Computed values

AsPS3 (space group Ima2)
functional: r2SCAN+rVV10
electrons per atom (filled shells, As 4s): 1.8
band centre from the valence band top (filled shells, As 4s): -10.04 eV
electrons per atom (filled shells, As 4p): 2.7
electrons per atom (filled shells, P 3p): 2.9
electrons per atom (filled shells, S 3p): 4.4
band centre from the valence band top (filled shells, S 3p): -2.70 eV

AgNb2Se4 (space group P3m1)
functional: r2SCAN+rVV10
electrons per atom (filled shells, Ag 4d): 9.8
band centre from the Fermi level (filled shells, Ag 4d): -4.51 eV
electrons per atom (filled shells, Nb 4d): 4.2
band centre from the Fermi level (filled shells, Nb 4d): -2.63 eV
electrons per atom (filled shells, Se 4p): 4.4
band centre from the Fermi level (filled shells, Se 4p): -3.38 eV

Co2MoGa (space group P4/mmm)
functional: DFT (r2SCAN)
electrons per atom (filled shells, Ga 4p): 2.5
band centre from the Fermi level (filled shells, Ga 4p): -4.65 eV

CrPt12Al3 (space group P4/mmm)
functional: DFT (r2SCAN)
electrons per atom (filled shells, Cr 3d): 4.9
band centre from the Fermi level (filled shells, Cr 3d): -2.00 eV
electrons per atom (filled shells, Pt 5d): 8.9
band centre from the Fermi level (filled shells, Pt 5d): -3.66 eV
electrons per atom (filled shells, Al 3p): 2.1
band centre from the Fermi level (filled shells, Al 3p): -5.09 eV

HfO(SO4) (space group C2/c)
functional: DFT (r2SCAN)
electrons per atom (filled shells, Hf 5d): 1.7
band centre from the valence band top (filled shells, Hf 5d): -3.31 eV
electrons per atom (filled shells, S 3p): 1.2
band centre from the valence band top (filled shells, S 3p): -7.02 eV
electrons per atom (filled shells, O 2p): 4.9
band centre from the valence band top (filled shells, O 2p): -3.10 eV

ZnThN2 (space group R-3m)
functional: DFT (r2SCAN)
electrons per atom (filled shells, N 2p): 4.2
band centre from the valence band top (filled shells, N 2p): -1.84 eV

SrFe2Al9 (space group P6/mmm)
functional: DFT (r2SCAN)
electrons per atom (filled shells, Fe 3d): 7.2
band centre from the Fermi level (filled shells, Fe 3d): -1.67 eV
electrons per atom (filled shells, Al 3p): 2.2
band centre from the Fermi level (filled shells, Al 3p): -3.30 eV

Au3VTe4 (space group P-43m)
functional: r2SCAN+rVV10
electrons per atom (filled shells, Te 5p): 4.4
band centre from the valence band top (filled shells, Te 5p): -3.41 eV

Pd2AuSi4 (space group R-3m)
functional: DFT (r2SCAN)
electrons per atom (filled shells, Pd 4d): 9.2
band centre from the Fermi level (filled shells, Pd 4d): -4.89 eV
electrons per atom (filled shells, Au 5d): 9.5
band centre from the Fermi level (filled shells, Au 5d): -5.71 eV
electrons per atom (filled shells, Si 3p): 2.7
band centre from the Fermi level (filled shells, Si 3p): -4.17 eV

La3Ir2Si4 (space group C2/m)
functional: DFT (r2SCAN)
electrons per atom (filled shells, Si 3p): 2.9
band centre from the Fermi level (filled shells, Si 3p): -3.12 eV

LiInAlBr5 (space group C2/c)
functional: r2SCAN+rVV10
electrons per atom (filled shells, In 5s): 1.9
band centre from the valence band top (filled shells, In 5s): -1.99 eV
electrons per atom (filled shells, In 5p): 0.8
electrons per atom (filled shells, Al 3p): 1.5
electrons per atom (filled shells, Br 4p): 5.4
band centre from the valence band top (filled shells, Br 4p): -2.40 eV

Ag7SeS3 (space group Cm)
functional: DFT (r2SCAN)
electrons per atom (filled shells, Ag 4d): 9.8
band centre from the Fermi level (filled shells, Ag 4d): -3.75 eV
electrons per atom (filled shells, Se 4p): 4.7
band centre from the Fermi level (filled shells, Se 4p): -2.96 eV
electrons per atom (filled shells, S 3p): 4.9
band centre from the Fermi level (filled shells, S 3p): -3.06 eV